Calculated properties

PH3 on clean ZrN(100), coverage 0.73 per nm², intact by RPBE (remark: the program warned about an electronic state) -> closest bonding distance of adsorbate P to surface Zr 2.88 Å